## FePt8Cu2 (space group C2/m)
r²SCAN results
B_0: 239 GPa

## C10H14LiN5O3 (space group P-1, No. 2)
r2SCAN+rVV10 results
B_0: 7 GPa

## CuC2N8·H2O (space group C2/c)
r²SCAN results
B_0: 52 GPa

## Ta3CoN (space group P-1, No. 2)
r²SCAN results
B_0: 257 GPa